First-principles data

Crystal	Case	Functional	Remark	Result
clean ruthenium (0001) surface	reaction Ti(NMe2)4 → C8H23N4Ti* + H* (by C-H scission; Ti(NMe2)4 = tetrakis(dimethylamido)titanium) at a full inhibitor layer of acetylacetone (enol) (bound by Hacac → C5H7O2* + ½ H2; 2.5 per nm²), less one molecule per cell,, supercell area 1.57 nm², p_gas = 10 Pa	transition-state theory on rev-vdW-DF2//r²SCAN+rVV10	not checked against measurements; assumes that the H is carried off; with estimated vibrations	log10 of the site-normalised net rate (s⁻¹) at 150 °C, parallel reactions not considered -2.1; log10 of the site-normalised net rate (s⁻¹) at 250 °C, parallel reactions not considered -3.0; log10 of the site-normalised net rate (s⁻¹) at 350 °C, parallel reactions not considered -3.6
clean molybdenum (110) surface	reaction C3H9Si* + H2 → C3H10Si + H* at a full inhibitor layer of chlorotrimethylsilane (bound by SiMe3Cl → SiC3H9* + Cl*; 2.0 per nm²), supercell area 1.54 nm², p_gas = 10 Pa	transition-state theory on r²SCAN+rVV10	this method missed its lab check on layers' densities and losses; a barrierless path may exist; the adsorbed product is no minimum; the products lie above the transition state; the saddle covers only an earlier part of the step	log10 of the site-normalised net rate (s⁻¹) at 150 °C, parallel reactions not considered -5.4; log10 of the site-normalised net rate (s⁻¹) at 250 °C, parallel reactions not considered -0.8; log10 of the site-normalised net rate (s⁻¹) at 350 °C, parallel reactions not considered 1.8; log10 of the site-normalised net rate (s⁻¹) at 450 °C, parallel reactions not considered 2.1
bare TiN(100)	reaction MoOCl4 → MoOCl3* + Cl* at a full inhibitor layer of acetylacetone (enol) (bound by Hacac → C5H7O2* + ½ H2; 3.4 per nm²), less one molecule per cell,, 1.78 nm² cell, gas at 10 Pa	transition-state theory on optB88-vdW//r²SCAN+rVV10	not checked against measurements; from a constrained structure, not a true saddle; its electronic state is in doubt; the product can fall back, so it assumes a further step that takes 1 s; with estimated vibrations	log10 of the site-normalised net rate (s⁻¹) at 250 °C, parallel reactions not considered -0.8; log10 of the site-normalised net rate (s⁻¹) at 400 °C, parallel reactions not considered -0.5; log10 of the site-normalised net rate (s⁻¹) at 550 °C, parallel reactions not considered -0.3
clean tungsten (110) surface	reaction BuCCH → C6H9* + H* (by C-H scission; BuCCH = 1-hexyne), supercell area 1.13 nm², p_gas = 10 Pa	transition-state theory on optB88-vdW//r²SCAN+rVV10	r2SCAN+rVV10 missed its lab check on sticking probabilities; assumes that the H is carried off	log10 of the site-normalised net rate (s⁻¹) at 150 °C, parallel reactions not considered 1.3; log10 of the site-normalised net rate (s⁻¹) at 250 °C, parallel reactions not considered 3.6; log10 of the site-normalised net rate (s⁻¹) at 350 °C, parallel reactions not considered 4.3; log10 of the site-normalised net rate (s⁻¹) at 450 °C, parallel reactions not considered 4.3
amorphous SiO2 with 4.1 OH/nm²	reaction O-H* + HfCl4 → O-HfCl3* + HCl at a full inhibitor layer of butyl(dimethylamino)dimethylsilane (bound by SiMe2(nBu)(NMe2) + H* → SiC6H15* + C2H7N; 2.1 per nm²), less one molecule per cell,, supercell area 1.45 nm², p_gas = 10 Pa	transition-state theory on ωB97M-V//r²SCAN+rVV10	not checked against measurements; one patch of a glass that a learned potential made; the slab has a lower form; with estimated vibrations	log10 of the site-normalised net rate (s⁻¹) at 150 °C, parallel reactions not considered 3.4; log10 of the site-normalised net rate (s⁻¹) at 250 °C, parallel reactions not considered 2.7; log10 of the site-normalised net rate (s⁻¹) at 350 °C, parallel reactions not considered 2.1
amorphous Al2O3 with 7.2 OH per nm²	reaction [C2H3O2]* + Mo(MeCp)(CO)2(NO) → [C2H3O2]Mo(MeCp)(CO)(NO)* + CO (Mo(MeCp)(CO)2(NO) = dicarbonyl(methylcyclopentadienyl)(nitrosyl)molybdenum) at a full inhibitor layer of acetic acid (bound by AcOH + OH* → C2H3O2* + H2O; 5.4 per nm²), less one molecule per cell,, 1.11 nm² cell, gas at 10 Pa	transition-state theory on r²SCAN+rVV10	not checked against measurements; an unconfirmed saddle; one patch of a glass that a learned potential made; the reference layer relaxed to a lower form; the slab has a lower form; with estimated vibrations	log10 of the site-normalised net rate (s⁻¹) at 150 °C, parallel reactions not considered -13.5; log10 of the site-normalised net rate (s⁻¹) at 250 °C, parallel reactions not considered -11.1; log10 of the site-normalised net rate (s⁻¹) at 350 °C, parallel reactions not considered -9.5
hydroxylated monoclinic ZrO2(-111), with 4.5 bridging OH per nm², carrying the product of O-H* + RuCp2 → O-Ru(C5H5)* + CpH	reaction Ru(C5H5)* + H2 → RuH* + CpH, supercell area 1.33 nm², p_gas = 10 Pa	transition-state theory on rev-vdW-DF2//r²SCAN+rVV10	not checked against measurements; a lower path may exist; the precursor's own reaction is doubtful; the product can fall back, so it assumes a further step that takes 1 s; with estimated vibrations	log10 of the site-normalised net rate (s⁻¹) at 150 °C, parallel reactions not considered -23.1; log10 of the site-normalised net rate (s⁻¹) at 250 °C, parallel reactions not considered -18.1; log10 of the site-normalised net rate (s⁻¹) at 350 °C, parallel reactions not considered -14.9; log10 of the site-normalised net rate (s⁻¹) at 450 °C, parallel reactions not considered -13.8
amorphous Si3N4 at coverages of 4.3 NH2/nm² and 4.3 NH/nm² after conversion of one N-H* site to N-MoO2Br* by MoO2Br2 with release of HBr	reaction MoO2Br* + H2 → MoHO2* + HBr, supercell area 1.16 nm², p_gas = 10 Pa	transition-state theory on rev-vdW-DF2//r²SCAN+rVV10	not checked against measurements; its edge-sharing tetrahedra may be unusually reactive; one patch of a glass that a learned potential made; the adsorbed by-product has given its proton to another atom; the precursor's own reaction is doubtful; the slab has a lower form	log10 of the site-normalised net rate (s⁻¹) at 150 °C, parallel reactions not considered -11.9; log10 of the site-normalised net rate (s⁻¹) at 250 °C, parallel reactions not considered -9.2; log10 of the site-normalised net rate (s⁻¹) at 350 °C, parallel reactions not considered -7.4; log10 of the site-normalised net rate (s⁻¹) at 450 °C, parallel reactions not considered -6.1
bare Cu(111)	reaction Ru(tmm)(CO)3 → Ru(tmm)(CO)2* + CO* (Ru(tmm)(CO)3 = tricarbonyl(trimethylenemethane)ruthenium) at a full inhibitor layer of 1,3-dimethylimidazol-2-ylidene (bound by IMe → C5H7N2* + ½ H2; 3.4 per nm²), less one molecule per cell,, 1.48 nm² cell, gas at 10 Pa	transition-state theory on rev-vdW-DF2//r²SCAN+rVV10	not checked against measurements; the inhibitors move aside, over an unknown barrier; the product can fall back, so it assumes a further step that takes 1 s; with estimated vibrations	log10 of the site-normalised net rate (s⁻¹) at 150 °C, parallel reactions not considered -17.0; log10 of the site-normalised net rate (s⁻¹) at 250 °C, parallel reactions not considered -16.3; log10 of the site-normalised net rate (s⁻¹) at 350 °C, parallel reactions not considered -15.7
amorphous Ta2O5 with 4.7 OH per nm²	reaction [C4H9S]* + MoCl5 → Cl* + [C4H9S]MoCl4 at a full inhibitor layer of butanethiol (bound by BuSH + OH* → C4H9S* + H2O; 3.1 per nm²), less one molecule per cell,, 1.27 nm² cell, gas at 10 Pa	transition-state theory on r²SCAN+rVV10	not checked against measurements; one patch of a glass that a learned potential made; the slab has a lower form; with estimated vibrations	log10 of the site-normalised net rate (s⁻¹) at 250 °C, parallel reactions not considered 4.1; log10 of the site-normalised net rate (s⁻¹) at 400 °C, parallel reactions not considered 4.1; log10 of the site-normalised net rate (s⁻¹) at 550 °C, parallel reactions not considered 4.0
bare C54 TiSi2(001) surface	reaction Ru(tmm)(CO)3 → Ru(tmm)(CO)2* + CO* (Ru(tmm)(CO)3 = tricarbonyl(trimethylenemethane)ruthenium) at a full inhibitor layer of butanethiol (bound by BuSH → C4H9S* + H*; 5.1 per nm²), less one molecule per cell,, supercell area 1.57 nm², p_gas = 10 Pa	transition-state theory on rev-vdW-DF2//r²SCAN+rVV10	not checked against measurements; from a constrained structure, not a true saddle; the product can fall back, so it assumes a further step that takes 1 s; the slab has a lower form; with estimated vibrations	log10 of the site-normalised net rate (s⁻¹) at 150 °C, parallel reactions not considered -21.3; log10 of the site-normalised net rate (s⁻¹) at 250 °C, parallel reactions not considered -20.2; log10 of the site-normalised net rate (s⁻¹) at 350 °C, parallel reactions not considered -19.4
amorphous HfO2 with 6.7 OH per nm²	reaction Hf(NMe2)4 → HfC8H24N4(H)* (in which the surface's O-H bond parts, with what it took from the surface in brackets; Hf(NMe2)4 = tetrakis(dimethylamido)hafnium) at a full inhibitor layer of (diethylamino)trimethylsilane (bound by SiMe3(NEt2) + H* → SiC3H9* + C4H11N; 2.5 per nm²), 1.19 nm² cell, gas at 10 Pa	transition-state theory on rev-vdW-DF2//r²SCAN+rVV10	not checked against measurements; a product has no bond to the surface, and might desorb; one patch of a glass that a learned potential made; the product can fall back, so it assumes a further step that takes 1 s; with estimated vibrations	log10 of the site-normalised net rate (s⁻¹) at 150 °C, parallel reactions not considered -15.8; log10 of the site-normalised net rate (s⁻¹) at 250 °C, parallel reactions not considered -16.8; log10 of the site-normalised net rate (s⁻¹) at 350 °C, parallel reactions not considered -17.4
Si(100)-(2×1):H with one H per dimer atom	reaction Si-H* + hexyne → Si-(hexyne·H)* (hexyne = 3-hexyne), supercell area 1.18 nm², p_gas = 10 Pa	transition-state theory on rev-vdW-DF2//r²SCAN+rVV10	this method missed its lab check on sticking probabilities; a higher saddle may lie on the way; an unconfirmed saddle	log10 of the site-normalised net rate (s⁻¹) at 150 °C, parallel reactions not considered -9.4; log10 of the site-normalised net rate (s⁻¹) at 250 °C, parallel reactions not considered -7.8; log10 of the site-normalised net rate (s⁻¹) at 350 °C, parallel reactions not considered -6.6; log10 of the site-normalised net rate (s⁻¹) at 450 °C, parallel reactions not considered -5.8
bare Ir(111)	reaction MoCl5 → MoCl4* + Cl*, 1.02 nm² cell, gas at 10 Pa	transition-state theory on r²SCAN+rVV10	this method missed its lab check on sticking probabilities; the product can fall back, so it assumes a further step that takes 1 s	log10 of the site-normalised net rate (s⁻¹) at 150 °C, parallel reactions not considered 3.4; log10 of the site-normalised net rate (s⁻¹) at 250 °C, parallel reactions not considered 2.9; log10 of the site-normalised net rate (s⁻¹) at 350 °C, parallel reactions not considered 2.5; log10 of the site-normalised net rate (s⁻¹) at 450 °C, parallel reactions not considered 2.3
Cu2O(100) with 5.6 bridging OH per nm² (a model of copper's native oxide), carrying the product of O-H* + RuO4 → O-RuO3(OH)*	reaction RuO3(OH)* + H2 → RuHO2(OH)2*, supercell area 1.43 nm², p_gas = 10 Pa	transition-state theory on rev-vdW-DF2//r²SCAN+rVV10	not checked against measurements; a spin crossing wasn't calculated; its electronic state is in doubt; the precursor's own reaction is doubtful; the product can fall back, so it assumes a further step that takes 1 s; with estimated vibrations	log10 of the site-normalised net rate (s⁻¹) at 150 °C, parallel reactions not considered -11.5; log10 of the site-normalised net rate (s⁻¹) at 250 °C, parallel reactions not considered -9.5; log10 of the site-normalised net rate (s⁻¹) at 350 °C, parallel reactions not considered -9.4; log10 of the site-normalised net rate (s⁻¹) at 450 °C, parallel reactions not considered -9.3